Computed values

We ran PBEsol on tetragonal CrMnIr2 (space group P4/mmm) and found that its electron-phonon coupling strength in the minority spin channel is 0.45 and its transport e-ph coupling strength of minority-spin electrons is 0.51. We ran r²SCAN on tetragonal ZrTe4 (space group P4/mcc) and found that its EPC constant λ is 0.20, its relative contribution of the three lowest phonon branches to λ is 23 %, its SC transition temperature (Tc) is 0.00 K, its anisotropic superconducting transition temperature is 0.00 K, its phonon-enhanced Sommerfeld coefficient is 3.0 mJ/(K² mol of formula units) and its N(EF) for both spins is 0.21 per eV per atom. When NiCu3 (space group Pmmm) is calculated with r²SCAN, the EPC constant λ is 0.10, the relative contribution of the three lowest phonon branches to λ is 32 %, the SC transition temperature (Tc) is 0.00 K, the anisotropic superconducting transition temperature is 0.00 K, the phonon-enhanced Sommerfeld coefficient is 4.7 mJ/(K² mol of formula units) and the N(EF) for both spins is 0.45 per eV per atom.